HSE run on quartz-type germanium(IV) oxide, point defect V_Ge, charge -1, spin 1/2, about C1 symmetry, nucleus: Ge with 4 O at 1.74 to 1.77 Å, 1.77 Å from the atom with the most spin (remark: this charge is never the stable one) finished: ⁷³Ge NQCC (eQV_zz/h) = 7.03 MHz, quadrupolar asymmetry parameter ηQ = 0.86, net spin within the atom's Voronoi cell = -0.006 electrons, net s-electron spin within the atom's projector augmented-wave sphere = -0.008 electrons, local p-channel spin population (PAW-sphere projection) = -0.013 electrons, integrated d spin density inside the atomic PAW sphere = 0.008 electrons
r²SCAN on HSE06 geometries run on α-quartz silicon(IV) oxide [P3221, no. 154], As_Si–Ge_Si pair, charge 0, spin 1/2, about C1 symmetry, nucleus: Ge with 4 O at 1.71 to 1.75 Å, part of the defect, 3.0 Å from the atom with the most spin (remark: this charge is never the stable one) finished: ⁷³Ge NQCC (eQV_zz/h) = -11.1 MHz, net spin within the atom's Voronoi cell = -0.003 electrons